low-density non-crystalline InGaZnO4 (mass density 4.75 g/cm³), O atom (bonded to 1 In, 1 Ga and 1 Zn; 3.09 Å from the defect) at interstitial H (charge -1; as H on metal; nearest metals Ga at 1.6 Å, In at 2.6 Å, Zn at 2.7 Å, In at 3.4 Å and Ga at 3.6 Å) by DFT (r2SCAN) (remark: not checked against measurements; a learned potential made the glass; usually not the lowest form at this charge; without the cell's charged background, about 0.2 eV higher per unit of positive charge; with the core hole its sign may differ) -> initial-state contribution to the O 1s binding energy shift from the average over O atoms in the defect-free film -0.25 eV, O 1s binding energy shift without final-state effects, relative to the same atom in the absence of the defect -0.11 eV